Computed values

Calculations on an intermediate of the gas-phase reaction Si(OCH3)3(CH2CH2CH3) + Si(NH2)4 → Si(NH2)(OCH3)2(CH2CH2CH3) + Si(NH2)3(OCH3) (singlet, with both the old and the new bonds; second reactant: a molecular model of an amino group; surface modeled: silicon nitride) with ωB97X-D3(BJ) yield a Si–O separation for the bond created by the reaction of 1.95 Å and a Mayer bond order of the Si–O bond formed in the reaction of 0.52.
With B3LYP-D4/C-PCM, we obtain for the third transition state in the aqueous cleavage of the Si-O bond of SiF3-OSi(CH3)3 (a cluster model of a silylated oxide or low-k film) by water (helped by H3PO4) (3 further explicit waters, etchant at 1 mol/L, associative path; at this point: H transfer) a silicon–oxygen separation along the bond to the leaving group of 1.793 Å and a modulus of the imaginary frequency ωi of 555 cm^-1.
With B3LYP-D4/C-PCM, we obtain for the second transition state in the aqueous cleavage of the Si-O bond of Si(CH3)(OH)2-OSiH3 (a cluster model of a low-k organosilicate) by water (helped by NH3) (3 further explicit waters, etchant at 1 mol/L, associative path; at this point: Si-O breaks) a silicon–oxygen separation along the bond to the leaving group of 2.254 Å and a modulus of the imaginary frequency ωi of 167 cm^-1.
With B3LYP-D4/C-PCM, we obtain for the second transition state in the aqueous cleavage of the Si-O bond of Si(OH)-O at a corner of the cube Si8O12, whose other corners bear H (a cluster model of SiO2) by water (3 further explicit waters, in pure water, associative path; at this point: Si-O breaks and 4 H transfers) a silicon–oxygen separation along the bond to the leaving group of 2.016 Å and a modulus of the imaginary frequency ωi of 315 cm^-1.